Calculated properties

Calculations on LaAgTa2O7 (lanthanum silver tantalum oxide) in I-4m2, #119 with DFT (r2SCAN) yield a total (electronic + ionic) dielectric constant of 36.1. With DFT (r2SCAN), we obtain for LaP7 (lanthanum phosphide) in P2_1/c, #14 a total (electronic + ionic) dielectric constant of 15.4. With r2SCAN+U and HSE06, we obtain for SrFeF4 (strontium iron fluoride) in I4/mcm, #140 a total (electronic + ionic) dielectric constant of 10.5. With r2SCAN+U and HSE06, we obtain for YMnF5 (yttrium manganese fluoride) in C2/c, #15 a total (electronic + ionic) dielectric constant of 8.4.